First-principles data

With HSE06 ΔSCF, we obtain for an O atom (bonded to 3 Al at 1.74 to 1.91 Å; 2.8 Å from the defect's centre; 3.2 Å into the amorphous Al2O3 from the interface) at an O vacancy with added N (charge 0; spin moment 1 μB; 5.3 Å into the amorphous Al2O3 from the interface) in a stack of bilayer of a-Al2O3 on top of a-In3GaZn2O8 (remark: atoms' shifts narrowly missed their lab check; one small model of the interface; the mean of any spin-split line) an O 1s core-level shift with respect to the mean binding energy in the interior of a-Al2O3 without the defect of -0.41 eV.
With PBEsol ΔSCF on r2SCAN+rVV10 geometries, we obtain for an O atom (in C5H5O3Ru; bonded to 2 O) of the adsorbed product of the step O-Ru(C5H5)* + O3 → O-Ru(C5H5O3)* (earlier: RuCp2 binds at O-H and loses Cp as CpH) on OH-terminated α-cristobalite SiO2(101) bearing 4.9 single Si–OH groups per square nanometer (adsorbed at a surface density of 0.61 × 10¹⁴ per cm²) (remark: not checked against measurements; the product may have lower forms; less sure, as electrons probably drifted into a level that the hole pulls down) an O 1s XPS binding-energy shift relative to O bonded to 2 O in O3 gas of -7.01 eV.
With r2SCAN ΔSCF on r2SCAN+rVV10 geometries, we obtain for a surface O atom (bonded to 3 La, and to C of the adsorbate; 0.4 Å above the adsorbate-free surface's top heavy atom) beside intact adsorbed acetylacetone (enol) on pristine (0001) facet of hexagonal-phase La2O3 (adsorbed at a surface density of 0.83 × 10¹⁴ per cm²) (remark: its lab check passed, but had no case like this; the substrate's O line converged slowly; at best metastable, as a reacted form is lower; a little less sure, as it converged slowly) an oxygen 1s core-electron binding energy shift (ΔCEBE) from the same level in the substrate of 2.03 eV and a final-state relaxation term in BE(O 1s) − BE(substrate O 1s) of 0.76 eV.
Calculations on an O atom (bonded to C and Hf, and to Ru of the surface) of intact adsorbed Hf(MeCp)2Me(OMe) on pristine Ru(0001) (adsorbed at a surface density of 0.63 × 10¹⁴ per cm²) with RPBE ΔSCF on r2SCAN+rVV10 geometries (remark: not checked against measurements; partly dissociated, with a bond stretched by over 18%; at best metastable, as a reacted form is lower) yield a core-level O 1s binding-energy shift (relative to O bonded to C and Hf in gaseous Hf(MeCp)2Me(OMe), after adding the adsorbate-free surface's work function) of 0.23 eV.
Calculations on an O atom (bonded to 3 Si at 1.73 to 1.89 Å; 5.3 Å from the defect's centre; 2.9 Å into the amorphous SiO2 from the interface) at an O vacancy (charge +2; 3.4 Å into the amorphous SiO2 from the interface) in a stack of amorphous SiO2 with a monoclinic HfO2(001) overlayer with HSE06 ΔSCF (remark: atoms' shifts narrowly missed their lab check; one small model of the interface; atoms move off their sites; includes this model's interface dipole) yield an O 1s CLS vs. the average BE in the defect-free m-HfO2 interior of 4.37 eV.
Calculations on an O atom (in HO2; bonded to O, and to 2 Zn of the surface) of the adsorbed product of the step OH* + H2O2 → OOH* + H2O on hydroxylated w-ZnO(0001) with a bridging OH coverage of 5.6 nm⁻² (adsorbed at a surface density of 0.92 × 10¹⁴ per cm²) with HSE06 ΔSCF on r2SCAN+rVV10 geometries (remark: not checked against measurements; the slab has an unscreened polarization field; the product may have lower forms; less sure, as electrons probably drifted into a level that the hole pulls down) yield a ΔBE(O 1s) vs. O bonded to H and O in H2O2(g) of -6.13 eV.
With r2SCAN ΔSCF, we obtain for an O atom (neighbours Zn at 1.96 Å (which has 4 O), In at 2.09 Å (5 O), In at 2.11 Å (7 O); 2.72 Å from the defect) at interstitial H (charge -1; as H on metal; nearest metals In at 1.8 Å, In at 1.9 Å, Zn at 2.7 Å, Zn at 3.0 Å and In at 3.2 Å) in amorphous In-Ga-Zn oxide (In:Ga:Zn = 2:1:1) (remark: not checked against measurements; a learned potential made the glass; usually not the lowest form at this charge; without the cell's charged background, about 0.2 eV higher per unit of positive charge) an oxygen 1s core-level binding energy minus its mean value in the film without defects of -0.96 eV.
Calculations on an O atom (bonded to 4 Hf at 2.10 to 2.50 Å; 5.2 Å from the defect's centre; 3.1 Å into the amorphous HfO2 from the SiO2/HfO2 interface nearest the channel's upper face) at an O vacancy (charge 0; 4.5 Å into the amorphous HfO2 from the SiO2/HfO2 interface nearest the channel's upper face) in a stack of HfO2-on-SiO2 dielectric stack on the (001) surface of silicon with PBEsol ΔSCF on HSE06 geometries (remark: atoms' shifts narrowly missed their lab check; one small model of the interface; a final state kept from drawing electrons into an empty level; includes this model's interface dipole) yield a ΔE_B(O 1s) relative to the average inside the defect-free amorphous SiO2 on the upper channel surface of -1.62 eV, an initial-state part of the O 1s shift relative to the mean line inside the amorphous SiO2 on the channel's upper face without the defect of -0.22 eV and a screening part of the O 1s core-level binding-energy shift vs. the average line in defect-free a-SiO2 on the channel's upper face of -1.40 eV.
With HSE06 ΔSCF on r2SCAN geometries, we obtain for an O atom (neighbours Ga at 1.90 Å (which has 4 O), Ga at 1.95 Å (5 O), In at 2.07 Å (6 O)) in amorphous oxide with a metal composition of In:Ga:Zn = 3:2:1 (non-defective cell, melt-quench realization 3) (remark: not checked against measurements; a learned potential made the glass) an oxygen 1s core-level binding energy minus its mean value in the film without defects of -0.45 eV.
Calculations on an O atom (bonded to 1 H at 1.00 Å and 3 Ga at 1.97 to 2.20 Å; bonded to the added H; 3.2 Å into the amorphous InGa3Zn2O8 from the interface) at Ti on Ga's site with added H (charge +2; 2.7 Å into the amorphous InGa3Zn2O8 from the interface) in a stack of bilayer of a-HfO2 on top of a-InGa3Zn2O8 with PBEsol ΔSCF on HSE06 geometries (remark: atoms' shifts narrowly missed their lab check; one small model of the interface; includes a wider rearrangement of the stack) yield an O 1s CLS vs. the same atom with the defect absent of 1.05 eV, an initial-state O 1s binding energy shift relative to the same atom in the defect-free structure of 0.70 eV and a screening part of the defect-induced O 1s core-level shift (same atom, with vs. without the defect) of 0.35 eV.
With PBEsol ΔSCF on HSE06 geometries, we obtain for an O atom (bonded to 2 Si at 1.60 to 1.65 Å with an angle of 159°; 2.9 Å from the defect's centre; 0.4 Å into the amorphous SiO2 from the interface) at interstitial H (charge -1; 1.1 Å into the amorphous SiO2 from the interface) in a stack of SiO2-covered Si(110) (remark: atoms' shifts narrowly missed their lab check; one small model of the interface) an O 1s CLS vs. the same atom with the defect absent of -0.45 eV, an initial-state O 1s binding energy shift relative to the same atom in the defect-free structure of -0.43 eV and a screening part of the defect-induced O 1s core-level shift (same atom, with vs. without the defect) of -0.02 eV.
Calculations on an O atom (in a molecule with no bond to the surface; bonded to H and C; accepting an H bond from N, donating an H bond to N) of intact adsorbed acetic acid on a-Si3N4 surface at coverages of 4.3 nm⁻² for NH2 and 4.3 nm⁻² for NH (adsorbed at a surface density of 0.86 × 10¹⁴ per cm²) with HSE06 ΔSCF on r2SCAN+rVV10 geometries (remark: not checked against measurements; one small patch, and a learned potential made the glass; the surface is metastable, as it has a lower form) yield an O 1s binding energy shift relative to O bonded to H and C in gas-phase AcOH of -3.27 eV.
Calculations on an O atom (bonded to 3 Zr at 2.02 to 2.12 Å; 3.5 Å from the defect's centre; 4.2 Å into the monoclinic ZrO2(010) from the electrode's outer plane) at interstitial F (2.1 Å into the monoclinic ZrO2(010) from the electrode's outer plane) in a stack of TiN(001)/m-ZrO2(010)/TiN(001) (+5.5 O/nm²) with PBEsol ΔSCF on r2SCAN geometries (remark: atoms' shifts narrowly missed their lab check; one small model of the interface; includes a wider rearrangement of the stack; the shift's zero is unsure by a few tenths of an eV) yield an oxygen 1s core-electron binding energy relative to its average between 3 and 5.5 Å from the metal in defect-free monoclinic ZrO2(010) of -0.17 eV, an initial-state O 1s binding-energy shift with respect to the mean peak position 3–5.5 Å from the metal in monoclinic ZrO2(010) without the defect of -0.19 eV and a final-state part of the O 1s CLS vs. the mean line in pristine m-ZrO2(010) at 3–5.5 Å from the metal of 0.02 eV.
Calculations on a hydroxyl's O at interstitial H (charge +1) in non-crystalline InGaZnO4 with HSE06 ΔSCF on r2SCAN geometries (remark: a learned potential made the glass; without the cell's charged background, about 0.2 eV higher per unit of positive charge; some sites aren't minima in HSE06; some sites include a lasting rearrangement of the glass) yield an O 1s core-level binding energy shift relative to the O average in the defect-free film, averaged over the 12 sites bonded to 1 In and 2 Zn of 1.41 eV.
With LAK ΔSCF on r2SCAN geometries, we obtain for a hydroxyl's O at interstitial H (charge +1) in amorphous oxide with a metal composition of In:Ga:Zn = 2:1:2 (remark: a learned potential made the glass; without the cell's charged background, about 0.2 eV higher per unit of positive charge; some sites aren't minima in HSE06; some sites include a lasting rearrangement of the glass) an O 1s core-level binding energy shift relative to the O average in the defect-free film, averaged over the 4 sites bonded to 1 In and 1 Zn of 1.40 eV and an O 1s core-level binding energy shift relative to the O average in the defect-free film, averaged over the 4 sites bonded to 1 In and 2 Zn of 1.99 eV.
With r2SCAN ΔSCF, we obtain for an O atom (neighbours Ga at 1.83 Å (which has 4 O), Ga at 1.90 Å (4 O), Ga at 2.12 Å (4 O); 2.57 Å from the defect) at interstitial H (charge -1; as H on metal; nearest metals Ga at 1.5 Å, Zn at 2.1 Å, Ga at 2.7 Å, Zn at 2.9 Å and Ga at 3.1 Å) in amorphous GaZnO_x (Ga/Zn = 1/1) (remark: not checked against measurements; a learned potential made the glass; usually not the lowest form at this charge; includes a lasting rearrangement of the glass; without the cell's charged background, about 0.2 eV higher per unit of positive charge) an oxygen 1s core-level binding energy minus its mean value in the film without defects of 0.23 eV.
Calculations on substitutional Ta on the Hf site neighboring substitutional Zr on the Hf site in monoclinic hafnium(IV) oxide (charge +1, atom: O with 1 Ta at 2.05 Å, 2 Hf at 2.19 to 2.29 Å and 1 Zr at 2.33 Å, 2.1 Å from the defect) with PBEsol ΔSCF on r2SCAN geometries (remark: such values missed their lab check) yield a ΔE_B(O 1s) relative to the same site in the perfect lattice of 0.35 eV and an O 1s XPS chemical shift vs. the mean of all oxygen sites in the defect-free crystal of 0.59 eV.
Calculations on an O atom (neighbours Zn at 1.87 Å (which has 3 O), Zn at 2.02 Å (4 O), Zn at 2.08 Å (4 O), In at 2.26 Å (5 O); 1.49 Å from the defect) at an O vacancy (charge +2; the missing O was bonded to 1 In and 3 Zn; nearest metals Zn at 2.1 Å, Zn at 2.1 Å, In at 2.5 Å, Zn at 2.8 Å and In at 3.3 Å) in amorphous InZnO_x (In/Zn = 1/3) with HSE06 ΔSCF on r2SCAN geometries (remark: not checked against measurements; a learned potential made the glass; without the cell's charged background, about 0.2 eV higher per unit of positive charge) yield an oxygen 1s core-level binding energy minus its mean value in the film without defects of 1.11 eV.
Calculations on an O atom (bonded to 3 Al at 1.74 to 1.85 Å; 2.4 Å from the defect's centre; 3.0 Å into the amorphous Al2O3 from the interface) at an O vacancy (charge 0; 1.9 Å into the amorphous Al2O3 from the interface) in a stack of bilayer of a-HfO2 on top of a-Al2O3 with r2SCAN ΔSCF on HSE06 geometries (remark: atoms' shifts narrowly missed their lab check; one small model of the interface) yield an O 1s core-level shift with respect to the mean binding energy in the interior of a-Al2O3 without the defect of -0.06 eV.
With r2SCAN ΔSCF on HSE06 geometries, we obtain for an O atom (bonded to 2 Si at 1.70 to 1.75 Å, 1 Zr at 2.33 Å and 1 Hf at 2.59 Å; 2.3 Å from the defect's centre; 0.2 Å into the amorphous SiO2 from the interface) at an O vacancy (charge 0; 0.4 Å into the orthorhombic Hf0.5Zr0.5O2 from the interface) in a stack of orthorhombic Hf0.5Zr0.5O2(100) on amorphous SiO2 (remark: atoms' shifts narrowly missed their lab check; one small model of the interface; the alloy is an ordered stand-in) an O 1s CLS vs. the same atom with the defect absent of -0.47 eV.
With r2SCAN ΔSCF, we obtain for a N-on-O antisite neighboring a N-on-O antisite in sinoite (disilicon dinitride oxide) (charge +2, atom: O with 2 Si at 1.63 Å, 3.3 Å from the defect) (remark: such values missed their lab check) an O 1s BE shift vs. pristine crystal of 1.14 eV, an initial-state contribution to the O 1s core-level shift relative to the perfect crystal of 1.20 eV and a final-state contribution to the O 1s core-level shift relative to the perfect crystal of -0.06 eV.
Calculations on an O atom (bonded to 1 Si at 1.60 Å and 1 P at 1.60 Å with an angle of 148°; bonded to the added P; 3.0 Å into the amorphous SiO2 from the interface) at a Si dangling bond (backed by three O) with P in place of the Si (charge 0; 4.3 Å into the amorphous SiO2 from the interface) in a stack of SiO2 on (110)-oriented Si0.75Ge0.25 strained to match the silicon lattice with r2SCAN ΔSCF on HSE06 geometries (remark: atoms' shifts narrowly missed their lab check; one small model of the interface) yield an O 1s CLS vs. the same atom with the defect absent of 0.01 eV.
With r2SCAN ΔSCF on r2SCAN+rVV10 geometries, we obtain for an O atom (in CH2O; bonded to C, and to Si of the surface) of reacted HCHO (inserted into a surface Si-Si bond) on Si(100)-(2×1):H,OH with one of each on every dimer and all OH along the same edge of the row (adsorbed at a surface density of 0.85 × 10¹⁴ per cm²) (remark: not checked against measurements; the surface is metastable, as it has a lower form; other products may be lower) a chemical shift ΔE_b of the oxygen 1s binding energy relative to oxygen bonded to carbon in HCHO vapour of -3.17 eV, an initial-state contribution to the O 1s core-level shift relative to O bonded to C in gas-phase HCHO of -0.17 eV and a screening contribution to the O 1s binding energy shift with respect to O bound to C in gaseous HCHO of -3.00 eV.
Calculations on an O atom (bonded to 2 Si at 1.64 to 1.65 Å with an angle of 139°; 2.3 Å from the defect's centre; 2.6 Å into the amorphous SiO2 from the interface at the Ga face (0001) of GaN) at an O vacancy (charge 0; 0.7 Å into the amorphous SiO2 from the interface at the Ga face (0001) of GaN) in a stack of SiO2 on polar GaN surfaces with HSE06 ΔSCF (remark: atoms' shifts narrowly missed their lab check; one small model of the interface) yield an O 1s CLS vs. the same atom with the defect absent of -0.24 eV.